reaction of [Sn(H2O)5]²⁺ with C2H4NO2⁻ in water to give [Sn(C2H4NO2)(H2O)2]⁺ and 3 H2O, ligand, in any protonation state: glycinate
functional: PBE0-D3(BJ)/SMD//B3LYP-D4 with no outer waters
remark: the same calculation in ωB97M-V/SMD missed its lab check; the method's mean absolute error on like measurements is 8.8 log units
log10 of the binding constant at 25 °C: 18.3

TiCl4 on fluorinated α-Al2O3(1-102), terminal F density 8.2 nm⁻², bridging F density 8.2 nm⁻², associative (non-dissociative) adsorption at 0.82 nm⁻²
functional: r2SCAN+rVV10
remark: the surface is metastable, as it has a lower form; at best metastable, as a reacted form is lower in r2SCAN+rVV10; a bond of the surface opens
deformation energy of the surface: 2.58 eV
deformation energy of the adsorbate: 1.60 eV
interaction energy of the deformed adsorbate and surface: -5.86 eV
nonlocal dispersion term of the adsorption energy: -0.48 eV
zero-point energy change on adsorption: 0.04 eV
highest harmonic wavenumber of the adsorbate: 504 cm-1

fluorine transfer to the surface (MoF6* → MoF5* + F*) on tetragonal MoSi2(112) with Si termination and an initial Si adatom density of 16.9 nm⁻², 1.24 nm² surface supercell
functional: harmonic transition-state theory on r2SCAN+rVV10//rev-vdW-DF2
remark: the same calculation in rev-vdW-DF2 missed its lab check on clean surfaces' barriers; the surface itself rearranges; the layer rearranges into a lower form than its reference; an adsorbed state may be short-lived; a ligand has nearly left the adsorbed molecule; the layer has a lower arrangement that the search missed; counts from the reactant's rearranged layer; only an estimate, as no saddle converged; further bonds break past the saddle
log10 of the backward rate constant in s⁻¹ (300 °C, per site at unit coverages): 8.4

magnesia, H–vacancy defect pair (H(i)–V(Mg)), charge 0, spin 1/2, about C4v symmetry, nucleus: O with 5 Mg at 2.02 to 2.06 Å, 3.05 Å from the atom with the most spin, mean of 4 alike
functional: HSE06
remark: HSE06, which gave the structure, may spread the hole too far
isotropic ¹⁷O hyperfine coupling a: -2.64 MHz
axial ¹⁷O hyperfine coupling b (A∥ = a + 2b): -4.80 MHz
quadrupole coupling eQVzz/h of ¹⁷O: 0.80 MHz
field-gradient asymmetry η: 0.77
net spin on the atom (in its Voronoi cell): 0.027 electrons
net s spin on the atom (in its PAW sphere): 0.001 electrons

perovskite-type BaSnO3, (110) film at +2% biaxial strain, space group Cmmm, pseudocubic axes a ≤ b, single domain at 0 K and fixed strain
functional: r2SCAN+rVV10 with its own Born charges and ε∞
remark: not checked against measurements
static permittivity along a: 17.9
static permittivity along b: 18.4
static permittivity along c: 21.2

Rh6SrAs4 [P-6m2], r²SCAN geometry
functional: LAK + Boltzmann transport with a constant mean free path
remark: the same calculation in r2SCAN missed its lab check
apparent carrier density from the size of the mean Hall coefficient at 295 K: 7.59 ×10²² cm⁻³
Hall mobility at 295 K per nm of mean free path: 0.436 cm²/(V s)

beta-Si3N4 [P63/m], As on N's site, on the N site with 3 Si neighbours at a mean 1.74 Å, net spin 0 μB at charge 0 and 1 μB at charge -1
functional: HSE06
remark: one charge is never the lowest (negative U); from an extrapolated curve; such barriers missed their lab check, and real ones can be far lower
classical capture barrier from the configuration-coordinate curves (electron capture at charge 0): 0.19 eV
Marcus capture barrier (electron capture at charge 0): 0.21 eV
Marcus capture barrier (hole capture at charge -1): 1.83 eV

surface reaction CH3NC(CH3)NCH2_ads → CH3CNCH2_ads + CH3N_ads at the Ni/Si-terminated (111) surface of NiSi
functional: r2SCAN+rVV10//rev-vdW-DF2
remark: not checked against measurements
reaction energy (each species adsorbed separately): -0.37 eV

cubic diamond (carbon), substitutional Al (Al(C)), charge 0, spin 1/2, about C3v symmetry, nucleus: Al with 4 C at 1.77 to 1.84 Å, part of the defect, 1.84 Å from the atom with the most spin
functional: HSE06
remark: the isotropic part lacks core polarization
isotropic ²⁷Al hyperfine coupling a: -43.6 MHz
axial ²⁷Al hyperfine coupling b (A∥ = a + 2b): 24.4 MHz

InGaZnO4 in the amorphous state, O atom (bonded to 1 In, 1 Ga and 1 Zn; to 1 In, 2 Ga and 1 Zn without the defect; 2.78 Å from the defect) at an O vacancy holding one H (charge -1; as H on metal; the missing O was bonded to 3 In and 1 Ga; nearest metals In at 2.1 Å, In at 2.3 Å, Ga at 2.4 Å, In at 2.6 Å and Ga at 3.7 Å)
functional: r²SCAN
remark: such values missed their lab check; a learned potential made the glass; metals trap two of the electrons, and in HSE06 such forms are almost never as stable as charge +1
quadrupole coupling C_Q of ¹⁷O: 4.35 MHz
field-gradient asymmetry η: 0.71

gas-phase ligand exchange Cu(Me-amd) + SiH3N(CH3)2 → Cu(N(CH3)2) + SiH3N(C(CH3)(NCH3))(CH3), Me-amd: N,N'-dimethylacetamidinate
functional: PW6B95-D3(BJ)//ωB97X-D3(BJ)
remark: not checked against measurements
reaction enthalpy at 298 K: 69.8 kJ/mol

TiH + O⁺ + 2e⁻ channel in the electron ionization of gas-phase Ti(O)H
functional: B2GP-PLYP-D3(BJ)//ωB97X-D3(BJ)
remark: not checked against measurements
thermochemical threshold energy at 0 K: 20.82 eV

the reaction AlBr2Cl* → AlBrCl* + Br* on Al-terminated γ-TiAl(110)
functional: rev-vdW-DF2
remark: this method missed its lab check
activation barrier from the adsorbed reactant: 0.11 eV
energy of the transition state relative to the gas-phase reactant: -1.98 eV

polar orthorhombic ZrO2 containing Ge on 3.12% of cation sites and uncompensated V_O on 1.56% of O sites, zero stress, single Zr31GeO63 SQS, homogeneous polarization switching via Pbcm, O ions crossing the cation planes
functional: r²SCAN
remark: not checked against measurements
switching barrier: 137.8 meV per formula unit
energy of the reversed state relative to the start, with the dopants left in place: 0.0 meV per formula unit
spontaneous polarization (half the charge switched along c): 70.0 μC/cm²

otherwise adsorbate-free Si(001)-(2×1), reaction SiH2Cl* → SiH2* + Cl* (decomposition of an adsorbed fragment; the group's Cl moves to a surface Si atom that is three or more bonds from its site, and its Si atom bonds to a surface Si atom that is two bonds from its site) at the two atoms of one dimer (Si-SiH2Cl and Ge-Cl), surface cell area 2.36 nm²
functional: HSE06-D3(BJ)//r2SCAN+rVV10
remark: not checked against measurements; a state with two lone dangling bonds may have a lower, spin-polarized form
reaction energy: -0.55 eV

CO2/Rh(111)
functional: rev-vdW-DF2
zero-point energy change on adsorption: 0.01 eV
net Bader charge on the adsorbate: -0.04 e
work function change on adsorption (one adsorbate per 1.01 nm²): -0.09 eV
highest harmonic wavenumber of the adsorbate: 2323 cm-1

SiHCH3* → SiCH3* + H* on W(110)
functional: harmonic transition-state theory on r2SCAN+rVV10//rev-vdW-DF2
remark: the same calculation in rev-vdW-DF2 missed its lab check on barriers
log10 of the forward rate constant in s⁻¹ (200 °C): 13.0
log10 of the forward rate constant in s⁻¹ (300 °C): 13.1
log10 of the forward rate constant in s⁻¹ (400 °C): 13.1
log10 of the backward rate constant in s⁻¹ (300 °C, per site at unit coverages): 8.6

gaseous Se(NH2)2, name: diamidoselenium
functional: ωB97M-V without VV10//ωB97X-D3(BJ)
remark: not checked against measurements
mean static electronic polarizability: 7.25 Å³

rock-salt zirconium monocarbide
functional: r2SCAN+rVV10//rev-vdW-DF2
remark: not checked against measurements
harmonic enthalpy of formation at 298 K: -1.070 eV/atom

the gas-phase ion-pair formation e⁻ + SeHEt → SeH⁻ + C2H5⁺ + e⁻
functional: PBE0-D3(BJ)//ωB97X-D3(BJ)
remark: not checked against measurements
thermochemical threshold energy at 0 K: 8.66 eV

free-standing (001) slab of nonpolar orthorhombic (Pbcn) ZrO2 with 6 cation layers, reference cell for hkl: 5.0 × 5.6 × 5.2 Å, adsorbate loading per face: 2 H2O per 28 Å²
functional: PBEsol on r2SCAN+rVV10 geometries
remark: the same calculation in r2SCAN+rVV10 missed its lab check; the Pbcn crystal isn't quite a minimum; it may have no barrier to the lower form; rough, as the bare film leaves this phase; only metastable
energy change from the bare film (per H2O taken up, negative if favorable): -1.447 eV

gas-phase reaction Zn(OEt)2 → ZnH(OEt) + MeCHO
functional: CCSD(T)//PBE0-D3(BJ)
remark: not checked against measurements
reaction enthalpy at 298 K: 87.0 kJ/mol

β-ZrF4(100), reaction Zr(NH3)* + 4 F* → Zr vacancy + ZrF4(NH3)(g) at a top Zr atom (originally bonded to 6 F), 1.54 nm² cell
functional: HSE06-D3(BJ)//r2SCAN+rVV10
remark: not checked against measurements
desorption energy of the etch product: 3.62 eV

gas-phase reaction P(NMe2)3 → P(NMe2)2 + NMe2
functional: a collision-limit estimate on r2SCAN-D4//PBE0-D3(BJ)
remark: not checked against measurements
log10 of an upper bound on the high-pressure rate constant in s⁻¹ (200 °C): -7.4
log10 of an upper bound on the high-pressure rate constant in s⁻¹ (300 °C): -2.5
log10 of an upper bound on the high-pressure rate constant in s⁻¹ (400 °C): 0.9

an isolated pair of neutral Fe and Te atoms, lowest electronic state found, relative to the separate atoms
functional: scalar-relativistic MP2
remark: not checked against measurements
interaction energy (1.5 Å apart): 15.94 eV
interaction energy (1.6 Å apart): 9.834 eV
interaction energy (1.8 Å apart): 2.312 eV
interaction energy (2 Å apart): -0.752 eV
interaction energy (2.2 Å apart): -1.709 eV

wurtzite AlN [P63mc], P on N's site, charge +3, spin 1/2, about C1 symmetry, nucleus: Al with 4 N at 1.87 to 1.91 Å, 4.98 Å from the atom with the most spin
functional: r2SCAN on HSE06 geometries
remark: a lower, rearranged state exists; the isotropic part lacks core polarization
isotropic ²⁷Al hyperfine coupling a: 9.57 MHz
axial ²⁷Al hyperfine coupling b (A∥ = a + 2b): 2.10 MHz

amorphous Ga2O3, Ga atom (neighbours O at 1.82, 1.84, 1.89 and 1.91 Å; nearest metal Ga at 2.82 Å; 5.13 Å from the defect) at an O vacancy holding one H (charge 0; as H on metal; the missing O was bonded to 3 Ga; nearest metals Ga at 1.9 Å, Ga at 2.0 Å, Ga at 2.4 Å, Ga at 3.4 Å and Ga at 3.6 Å)
functional: r²SCAN
remark: a learned potential made the glass; it may ionize in a larger cell; this form is never the stable one in HSE06
net s spin on the atom (in its PAW sphere): 0.007 electrons
net p spin on the atom (in its PAW sphere): 0.001 electrons
net d spin on the atom (in its PAW sphere): 0.000 electrons

bare TiN(100), reaction aniline → C6H6N* + H* (by C-H scission, on the surface's metal atoms), 1.16 nm² cell
functional: rev-vdW-DF2//r2SCAN+rVV10
remark: r2SCAN+rVV10 missed its lab check on barriers
activation barrier (from the adsorbed state): 1.59 eV
transition-state energy (relative to the separated reactants): 0.42 eV

gas-phase reaction SnMe2(NH2)2 → SnMe(NH2)2 + Me
functional: PBE0-D3(BJ)
bond dissociation enthalpy at 298 K: 267.1 kJ/mol
reaction entropy at 298 K and 1 bar: 164 J/(mol K)

reaction Ru(PhEt)(chd)* → Ru(cyclo[C(CHCH3)CHCHCHCHCH])(chd)* + H* on Ru(0001) precovered with 5.0 H per nm², 1.59 nm² cell, PhEt: ethylbenzene, chd: 1,3-cyclohexadiene
functional: r2SCAN+rVV10//rev-vdW-DF2
remark: the same calculation in rev-vdW-DF2 missed its lab check on clean surfaces' barriers; the search may have missed a lower arrangement of the layer
activation barrier from the adsorbed reactant: 0.32 eV
energy of the transition state less that on the clean surface, both relative to the gas: 0.12 eV

a parallel bilayer of GaS on H-MoTe2 in AbA BccB stacking, sites lettered from the bottom, anions in capitals, strained to a common lattice
functional: HSE06-D3(BJ) on r2SCAN+rVV10 geometries
remark: not checked against measurements
electrostatic potential step (vacuum above minus below): 10.9 mV

O vacancy in amorphous In–Ga–Zn–O with a cation ratio In:Ga:Zn of 2:1:2, N = 161 atoms, sample 2, EF − E_CBM = 0, with respect to ½O2
functional: DD-PBE0
remark: a learned potential made the glass; not checked against measurements
lowest formation energy plus long-range migration barrier (charge +2): 3.93 eV